DFT results

With HSE06 hybrid DFT, we obtain for Li2NbPO6 (space group #148) a computed direct gap E_g,dir of 4.942 eV.
With PBE0-1/3, we obtain for Mg2CdZnO4 (space group #121) ((001) in-plane biaxial strain of +1.6%) a computed direct gap E_g,dir of 4.449 eV.
With PBEsol+D3, we obtain for BaZn2O3 (space group #71) a computed direct gap E_g,dir of 2.145 eV.
With TPSSh, we obtain for K2TeBr4I2 (space group I4/m) (+3% biaxial strain in the (001) plane, other dimensions held) a computed direct gap E_g,dir of 2.792 eV.
Calculations on Cs2SeI4 (space group #139) with HSE06 hybrid DFT yield a computed direct gap E_g,dir of 2.625 eV.
Calculations on LiTiNO (space group #187) (cell parameters taken from LiZrNO) with DD-RSH-CAM yield a computed direct gap E_g,dir of 1.749 eV.
With M11-L, we obtain for Ca3Zn3BiAs2H3 (space group #146) (cell parameters taken from Ca3Zn3BiSb2H3) a computed direct gap E_g,dir of 1.542 eV.
With DD-RSH-CAM, we obtain for CaAlGa3O7 (space group #1) (uniaxial strain ε = +2% along [010]) a computed direct gap E_g,dir of 6.962 eV.
Calculations on Pb5Se3Te2 (space group Immm) with HSE06 hybrid DFT yield a computed direct gap E_g,dir of 0.830 eV.
Calculations on InAl3P4 (space group #115) with PBE0-1/3 yield a computed direct gap E_g,dir of 3.394 eV.
With HSE06 hybrid DFT, we obtain for Mg2AgGaTe4 (space group #121) (uniaxial strain ε = +3% along [001]) a computed direct gap E_g,dir of 2.122 eV, an energy relative to the unstrained structure of 2.457 meV/atom and a σ (uniaxial, tension positive) of 0.847 GPa.
With TASK, we obtain for In4AlP4As (space group #44) ((010) in-plane biaxial strain of +3%) a computed direct gap E_g,dir of 1.504 eV.
With TPSS, we obtain for M-type lutetium tantalate (space group #15) a computed direct gap E_g,dir of 4.305 eV.
With rev-vdW-DF2, we obtain for tetragonal tungsten trioxide (space group #130) a computed direct gap E_g,dir of 1.191 eV. As measured, WO3 (P21/c) has a smallest direct gap of 3.5 eV (direct optical gap, photoelectrochemical).
With HSE06 hybrid DFT, we obtain for SrCa5P3At3 (space group #8) (under 6 GPa) a computed direct gap E_g,dir of 2.461 eV.
Calculations on MgHfF6 (space group #225) with DFT (PBEsol) yield a computed direct gap E_g,dir of 7.563 eV.
Calculations on NaCl-type magnesium selenide (+2.4% [001] uniaxial strain, lateral dimensions fixed) with PBEsol+D3 yield a computed direct gap E_g,dir of 2.401 eV. Experimentally, unstrained MgSe (zinc blende, F-43m) has a band gap of 4.05 eV (300 K).
Calculations on Sn2O3 (tin sesquioxide) (space group #12) ((001) in-plane biaxial strain of -2%) with LMBJ yield a computed direct gap E_g,dir of 2.223 eV.
With GW (G0W0 from r2SCAN), we obtain for SrSbS2Cl (space group #12) a computed direct gap E_g,dir of 2.658 eV.
With HSE06 hybrid DFT, we obtain for Sn2CN4 (space group #41) a computed direct gap E_g,dir of 3.020 eV.
With HSE06 hybrid DFT, we obtain for HfPt4S10 (space group #12) (cell parameters taken from HfSn4S10) a computed direct gap E_g,dir of 1.889 eV.
Calculations on LiGePSe (space group #160) with r2SCAN meta-GGA yield a computed direct gap E_g,dir of 0.359 eV.
With HSE06 hybrid DFT, we obtain for Rb2BaCd2O4 (space group #12) a computed direct gap E_g,dir of 2.740 eV.
Calculations on 3R-indium monoselenide with M05 yield a computed direct gap E_g,dir of 2.014 eV. Experimentally, it has a smallest direct gap of 1.35 eV (rhombohedral).